Ti3Mn4Si4 in Immm was studied in r²SCAN, where its nearest-neighbour Mn–Si distance equals 2.32 angstrom and its nearest-neighbour Ti–Si distance equals 2.62 angstrom.

Within r2SCAN+rVV10, (N2H5)4(P4O12) in P-1 is found to have a band gap pressure coefficient of 31.3 meV/GPa, a calculated ∂Eg/∂(ln V) of -0.77 eV, a calculated hydrostatic deformation potential of the lowest direct gap (dE/d ln V) of -0.77 eV and a modulus of hydrostatic compression of 24.7 GPa.

RaSrCl4 in P4/mmm was studied in HSE, where its calculated direct band gap equals 6.39 eV, its calculated Eg (with SOC) equals 6.33 eV and its calculated lowest direct bandgap including spin-orbit interaction equals 6.39 eV.

Within r²SCAN, CaInGaF6 in P312 is found to have a bulk modulus B0 of 33 GPa.

Fe5Ti3O12 in P1 was studied in r2SCAN+U, where its conduction-band effective mass equals 40.00 mₑ.

Within r2SCAN+U, Ra2PuSnO6 in Fm-3m is found to have a volume per atom of 16.1 Å³ per atom.

KGeVTe3 in P21/m was studied in r2SCAN+rVV10, where its Ge NQCC (absolute value) equals 34.5 MHz, its highest Ge NQR frequency equals 5.74 MHz, its vanadium electric field gradient (Vzz) equals 3.00 ×10²¹ V/m², its V-site field-gradient asymmetry parameter equals 0.56, its V NQCC (absolute value) equals 3.78 MHz and its highest V NQR frequency equals 0.783 MHz.

Mn2CrGa in P4/mmm was studied in r²SCAN, where its reflection dip wavelength λ_dip equals 400 nm and its reflectivity at the bottom of the spectral dip equals 46 %.